DFT results

reaction Mo((CH3)3CN)2(N(CH3)2)2* → Mo(CH3C(CH2)(CH3)N)((CH3)3CN)(N(CH3)2)2* + H* on Mo(110) precovered with 9.1 NH per nm², in-plane cell area 1.75 nm² by harmonic transition-state theory on r2SCAN+rVV10//rev-vdW-DF2 (remark: the same calculation in rev-vdW-DF2 missed its lab check on clean surfaces' barriers; the layer rearranges into a higher form than its reference, and a lower one may exist; getting through the layer probably has a higher barrier; may be too fast, as any rise to the separated fragments isn't counted) → decadic logarithm of the reactive sticking coefficient at 300 °C in the absence of blocking by the layer -1.2
reaction Ru(PhEt)(chd)* → Ru(cyclo[CH2CHCHCHCHCH])(PhEt)* + H* on Ru(0001) precovered with 5.0 O per nm², 1.59 nm² cell, PhEt: ethylbenzene, chd: 1,3-cyclohexadiene by harmonic transition-state theory on optB88-vdW//rev-vdW-DF2 (remark: the same calculation in rev-vdW-DF2 missed its lab check on clean surfaces' barriers; any barrier to entering the layer is left out; may be too fast, as any rise to the separated fragments isn't counted) → decadic logarithm of the reactive sticking coefficient at 300 °C in the absence of blocking by the layer -0.6